HSE03 gives BiFe$_{2}$O$_{6}$Ru (space group R3) a total magnetic moment per atom of 0.10 Bohr magnetons per atom.

GFN1-xTB (tight binding) predicts that Ni$_{7}$PtSi$_{8}$ (space group Cm) (-3% uniaxial strain along [010]) (remark: doubtful: it relaxed to a cell whose proportions differ from the given one's by over 8%) has a ΔE vs. the undeformed cell of 1.862 meV atom⁻¹ and a uniaxial normal stress (compression negative) of -1.452 GPa.

r2SCAN meta-GGA predicts that CSn$_{7}$ (space group P$\bar{4}$3m) (-4.5% biaxial strain in the (001) plane, other dimensions held) has a calculated bandgap of 0.00 eV.

GGA-PBE predicts that HgP$_{6}$Sn$_{3}$Zn$_{2}$ (space group P$\bar{4}$m2) (+3% biaxial strain in the (001) plane) has a V/N of 24.9 Å³ per atom.

PBE+U gives TlFeTiO4 (space group Pnma) a largest atomic spin magnetic moment of 4.280 μB.

GGA-PBEsol predicts that scheelite-type zirconium germanate has an electron band mass of 0.85 m_e.

GGA-PBE gives Bi$_{2}$CdS$_{4}$ (space group I$\bar{4}$2d) (at 6 GPa) a V/N of 20.9 Å³ per atom.

GGA-PBE gives CoAlNi (space group P3m1) an average DOS within approximately ±0.2 eV of the Fermi level of 0.994 states/eV per atom, an avg. Fermi velocity v$_{F}$ of 2.223 10⁵ m/s, a spin polarization near E$_{F}$ of -37.70 % and a largest atomic spin magnetic moment of 1.253 μB.

GGA-PBEsol predicts that a freestanding sheet of NbReS$_{4}$ has an average nearest-neighbor distance ⟨d$_{NN}$⟩ of 2.387 Å, an out-of-plane distance between the outermost atoms of 3.164 Å, a unit-cell edge length a of 5.485 Å, a b of 6.342 Å and a mean distance between the niobium site and the 6 closest atoms of 2.441 Å.

r2SCAN meta-GGA predicts that CHfNZr (space group R3m) has an average DOS within approximately ±0.2 eV of the Fermi level of 0.223 states/eV per atom and an avg. Fermi velocity v$_{F}$ of 8.994 10⁵ m/s.

DFT-LDA gives Ba$_{2}$O$_{9}$SrTi$_{3}$ (space group P3m1) a calculated bandgap of 2.36 eV.

DFT-LDA gives ErPbZn (space group F$\bar{4}$3m) (remark: not the ground state) a total magnetic moment per atom of 0.74 Bohr magnetons per atom.

rev-vdW-DF2 predicts that FeNbTe4 (space group P2/m) has an average DOS within approximately ±0.2 eV of the Fermi level of 0.549 states/eV per atom, a spin polarization near E$_{F}$ of -28.72 % and a largest atomic spin magnetic moment of 0.806 μB.

r2SCAN meta-GGA predicts that La3Co5GeO14 (space group P1) has a total magnetic moment per atom of 0.17 Bohr magnetons per atom.

GGA-PBE gives HfO$_{6}$SrTi$_{2}$ (space group R32) (at 1.5 GPa) a volume change of -1.051 %.

r2SCAN meta-GGA predicts that Ta3Hf3C2N (space group P3) has a theoretical density of 14.08 g/cm^3, an average nearest-neighbor distance ⟨d$_{NN}$⟩ of 2.203 Å, a unit-cell edge length a of 5.496 Å, a c-axis lattice parameter of 5.031 Å and a mean distance between the hafnium site and the 3 closest atoms of 2.254 Å.